compound	system	method	remark	result
otherwise clean Si(001)-2×1	reaction SiH2CH3* → SiH(CH3)* + H* (decomposition of an adsorbed fragment; the group's H moves to a surface Si atom that is bonded to its site, and its Si atom bonds to a surface Si atom that is bonded to its site) at neighbouring atoms of two dimers in one row (Si-SiH2CH3 and Si-H), 2.36 nm² cell	r²SCAN+rVV10	this method missed its lab check on barriers; a bare dimer is flat rather than buckled in some state	barrier height 0.54 eV; E_a,rev 0.72 eV
Ge(110), with one H on each top Ge atom	etch step (*Ge)(*GeH)2GeF + HCl(g) → (*Ge)(*GeH)GeClF + *GeH2 (HCl breaking the Ge-Ge chain bond), 1.36 nm² cell	r²SCAN+rVV10	this method missed its lab check on barriers	E_a (from the adsorbed state) 1.91 eV; relative TS energy (separated reactants = 0) 1.57 eV; E_a,rev 1.30 eV
disordered RuO₂/Ru(0001) with 3.8 OH nm⁻², a stand-in for ruthenium's native oxide	reaction SiMe3(NMe2) → C5H14NSi* + H* (by C-H scission; SiMe3(NMe2) = (dimethylamino)trimethylsilane), 1.57 nm² cell	optB88-vdW//r²SCAN+rVV10	r2SCAN+rVV10 missed its lab check on barriers; includes a change of the surface's moments; includes a rearrangement of the surface; its electronic state is in doubt; one patch of a glass that a learned potential made	activation barrier relative to the adsorbed state 1.18 eV
adsorbate-free amorphous Al₂O₃	ligand transfer O* + SF4 → O-SF3* + F*, which hands F to a top Al atom (originally bonded to 3 O), 1.11 nm² cell	r²SCAN+rVV10	not checked against measurements; no saddle was found; one patch of a glass that a learned potential made; the barrier from the intact adsorbed state is unknown	E_TS − E_IS 0.00 eV
alpha-cristobalite SiO₂ (101) surface, single silanol coverage 4.9 /nm²	reaction O-Si(nPr)Cl2* + H → O-SiCl2* + C3H8 (ligand's removal by a hydrogen atom; following O-H* + Si(nPr)Cl3 → O-Si(nPr)Cl2* + HCl; the grafted Si is bonded to one O of the surface), 1.63 nm² cell	RPBE//r²SCAN+rVV10	not checked against measurements	E_a from the adsorbed state 0.92 eV; saddle-point energy relative to the separated reactants 1.02 eV; activation energy of the reverse reaction starting from an intermediate 1.81 eV; ΔE‡_overall, largest rise from any state to a subsequent one, desorption step included 1.02 eV
a-Si₂N₂O with NH₂, OH and NH surface densities of 1.7, 3.4 and 3.4 nm⁻²	reaction MoF6 → MoF5* + F* (opening one of the surface's Si-N bonds), 1.18 nm² cell	rev-vdW-DF2//r²SCAN+rVV10	r2SCAN+rVV10 missed its lab check on barriers; a higher saddle may lie on the way; includes a surface proton's move; its edge-sharing tetrahedra may be unusually reactive; one patch of a glass that a learned potential made; the slab has a lower form	activation barrier relative to the adsorbed state 1.50 eV
hydrogenated amorphous silicon, with 10% H (modelled as H12Si108)	reaction Si-Si + NH3 → Si-NH2 + H-Si of one molecule with one Si-Si bond, at one 2.37 Å bond picked as typical, with the attacked Si bonded to 4 Si, and the leaving Si to 4 Si at angles of 90°, 96° and 116° to the bond	PBE0-D3(BJ) on r²SCAN+rVV10 geometries	barely checked against measurements; a learned potential made the glass; other bonds change too; probably about 0.2 eV too low, to judge by coupled cluster on molecules; the highest of 2 saddles; includes the molecule's move from another atom, where it may react more easily	energy barrier relative to the most stable pre-reaction complex at the bond 0.75 eV
otherwise H-passivated Si(001)-2×1 surface with Ge as the topmost atomic layer	reaction Cl* + H* → HCl(g) (recombinative desorption) at the two atoms of one dimer (Ge-Cl and Ge-H), 2.36 nm² cell	ωB97M-V//r²SCAN+rVV10	r2SCAN+rVV10 missed its lab check on barriers; no saddle was found	barrier height 2.29 eV
Cu2O(100) with 5.6 bridging OH per nm² (a model of copper's native oxide), carrying the product of O-H* + Ru(PhEt)(Et-chd) → O-Ru(PhEt)(Et-chd·H)*	reaction Ru(PhEt)(Et-chd·H)* + H2 → RuH(PhEt)(Et-chd·H)* + H* (with that H on an atom that held the fragment), 1.43 nm² cell	HSE06-D3(BJ)//r²SCAN+rVV10	not checked against measurements; a lower path may exist	activation barrier relative to the adsorbed state 1.20 eV; E_TS − E(separated reactants) 1.07 eV
β-Si₃N₄(0001) surface with 6.0 NH₂/nm² and 6.0 NH/nm²	reaction N-HfCl3* + NH3 → N-HfCl2(NH2)* + HCl (co-reactant's ligand exchange; following N-H* + HfCl4 → N-HfCl3* + HCl; the grafted Hf is bonded to one N and three NH2 of the surface), 1.50 nm² cell	HSE06-D3(BJ)//r²SCAN+rVV10	r2SCAN+rVV10 missed its lab check on barriers	E_a from the adsorbed state 1.45 eV; saddle-point energy relative to the separated reactants 0.90 eV; activation energy of the reverse reaction starting from an intermediate 1.13 eV; ΔE‡_overall, largest rise from any state to a subsequent one, desorption step included 1.79 eV
otherwise clean Si(001)-2×1, with one P atom in the nearest like top site that isn't bonded to the site	reaction SiH2Cl* → SiHCl* + H* (decomposition of an adsorbed fragment; the group's H moves to a surface Si atom that is three or more bonds from its site, and its Si atom bonds to a surface Si atom that is two bonds from its site) at the two atoms of one dimer (Si-SiH2Cl and Si-Cl), 2.36 nm² cell	RPBE//r²SCAN+rVV10	r2SCAN+rVV10 missed its lab check on barriers; a bare dimer is flat rather than buckled in some state; a lower path may exist; its electronic state is in doubt	barrier height 1.27 eV; E_a,rev 1.50 eV
fluorinated monoclinic HfO2(-111), with 18.3 F per nm²	ligand transfer F* + Ga(NMe2)3 → NMe2* + GaF(NMe2)2, which hands NMe2 to a top Hf atom (originally bonded to 5 F and 3 O), 1.31 nm² cell	rev-vdW-DF2//r²SCAN+rVV10	r2SCAN+rVV10 missed its lab check on barriers; a higher saddle may lie on the way; a lower path may exist; the starting site has a lower form; the surface is metastable, as it has a lower form	E_a from the adsorbed state 0.39 eV; transition-state energy vs. reactants at infinite separation -0.47 eV; E_TS − E_products(ads) 0.64 eV; max_(i<j) (E_j − E_i) along the reaction path, including desorption 1.55 eV
clean Si(001)-2×1, with one Ga atom just under the site	reaction SiH3CH3(g) → SiH2CH3* + H* (dissociative adsorption) at the two atoms of one dimer (bare Si and bare Si), 2.36 nm² cell	HSE06-D3(BJ)//r²SCAN+rVV10	r2SCAN+rVV10 missed its lab check on barriers	E_a from the adsorbed state 0.39 eV; saddle-point energy relative to the separated reactants -0.34 eV; E_a,rev 2.06 eV; max(E_j − E_i) over all states i and later states j of the reaction path 0.39 eV
clean platinum (111) surface	reaction HfCpCl3 → C5H4Cl3Hf* + H* (by C-H scission; HfCpCl3 = trichloro(cyclopentadienyl)hafnium), 1.07 nm² cell	r²SCAN+rVV10	this method missed its lab check on barriers; its electronic state is in doubt	activation barrier relative to the adsorbed state 0.71 eV; E_TS − E(separated reactants) -1.28 eV
clean copper (111) surface	reaction SiMe2(C2H4CF3)(NMe2) → C7H15F3NSi* + H* (by C-H scission; SiMe2(C2H4CF3)(NMe2) = (dimethylamino)dimethyl(3,3,3-trifluoropropyl)silane), 0.88 nm² cell	rev-vdW-DF2//r²SCAN+rVV10	r2SCAN+rVV10 missed its lab check on barriers; crowded by its periodic images	activation barrier relative to the adsorbed state 0.89 eV; E_TS − E(separated reactants) 0.10 eV
non-crystalline silicon oxycarbide containing 9 atom % C but no H (simulation cell Si₄₂C₁₀O₆₄)	reaction Si-O + NH3 → Si-NH2 + H-O of one molecule with one Si-O bond, at one 1.66 Å bond picked as typical, with the attacked Si bonded to 3 O and 1 C, and the leaving O to 2 Si at an angle of 129° to the bond	PBE0-D3(BJ) on r²SCAN+rVV10 geometries	barely checked against measurements; the glass is a bond-switching model; other bonds change too; probably about 0.2 eV too low, to judge by coupled cluster on molecules; includes the molecule's move from another atom, where it may react more easily	energy barrier relative to the most stable pre-reaction complex at the bond 1.98 eV
bare TiN(100)	reaction Mo(PhEt)2 → Mo(PhEt)* + PhEt* (Mo(PhEt)2 = bis(ethylbenzene)molybdenum) at a full inhibitor layer of aniline (bound by aniline → C6H6N* + ½ H2; 4.5 per nm²), 1.78 nm² cell	rev-vdW-DF2//r²SCAN+rVV10	not checked against measurements; a surface atom is drawn up, over an unknown barrier; from a constrained structure, not a true saddle; its electronic state is in doubt	activation barrier relative to the adsorbed state 5.62 eV
bare monoclinic ZrO2(-111)	etch step CF4(g) → CF3 (on 1 O) + F (on 1 Zr) (CF4 breaking its C-F bond), 1.33 nm² cell	ωB97M-V//r²SCAN+rVV10	not checked against measurements	E_a from the adsorbed state 2.31 eV; transition-state energy vs. reactants at infinite separation 1.93 eV; reverse reaction barrier 4.15 eV; largest cumulative energy rise between any state and a later one on the reaction pathway 2.31 eV
clean Si(001)-2×1 at an in-plane strain of +3.0%	reaction Sb (second layer) + Si (top layer) → Sb (top layer) + Si (second layer) (direct exchange between the top two layers; the two bonded atoms swap places directly, with no adatom or vacancy to help), 2.51 nm² cell	r²SCAN+rVV10	not checked against measurements; a bare dimer is flat rather than buckled in some state; its electronic state is in doubt; on this stretched face a flat dimer may be lower	barrier height 0.77 eV; E_a,rev 1.81 eV
2×2 Ga adatom structure of clean GaN(0001)	reaction N2H4(g) → N2H3* + H* (dissociative adsorption; N2H3 goes to the Ga rest atom and H to the Ga adatom) at an adatom and the nearest rest atom (bare Ga and bare Ga), 1.05 nm² cell	RPBE//r²SCAN+rVV10	r2SCAN+rVV10 missed its lab check on barriers	E_a from the adsorbed state 1.09 eV; saddle-point energy relative to the separated reactants 0.18 eV; E_a,rev 0.59 eV
pristine Ru(0001) surface	reaction WCl5 → WCl4* + Cl* (dissociative adsorption), 1.01 nm² cell	RPBE//r²SCAN+rVV10	r2SCAN+rVV10 missed its lab check on barriers	E_a from the adsorbed state 0.14 eV; saddle-point energy relative to the separated reactants -2.31 eV
clean iridium (111) surface	reaction HfCl4 → HfCl3* + Cl*, 1.02 nm² cell	RPBE//r²SCAN+rVV10	r2SCAN+rVV10 missed its lab check on barriers	activation barrier relative to the adsorbed state 0.30 eV; E_TS − E(separated reactants) 0.39 eV
(110) surface of molybdenum carrying 8.0 F per nm² on the terrace	etch step *MoF3 + *F → MoF4(g) (the Mo is an adatom, and takes F from the terrace), 1.12 nm² cell	rev-vdW-DF2//r²SCAN+rVV10	not checked against measurements	activation energy barrier 0.35 eV; E_TS − E_products(ads) 0.62 eV
borophosphosilicate glass with three B and two P to 14 Si (modelled as Si28B6P4O75)	reaction Si-O + NH3 → Si-NH2 + H-O of one molecule with one Si-O bond, at one 1.61 Å bond picked as typical, with the attacked Si bonded to 4 O, and the leaving O to 2 Si at an angle of 150° to the bond	r²SCAN+rVV10	barely checked against measurements; the glass is a bond-switching model; other bonds change too; probably about 0.2 eV too low, to judge by coupled cluster on molecules; includes the molecule's move from another atom, where it may react more easily	energy barrier relative to the most stable pre-reaction complex at the bond 2.22 eV
(110) surface of tungsten carrying 5.3 Cl per nm² on the terrace	etch step *WCl5 + *Cl → WCl6(g) (the W is an adatom, and takes Cl from the terrace), 1.13 nm² cell	RPBE//r²SCAN+rVV10	not checked against measurements; a higher saddle may lie on the way	E_TS − E_IS 2.33 eV; E_TS − E_products(ads) 0.13 eV; max_(i<j) (E_j − E_i) along the reaction path, including desorption 2.80 eV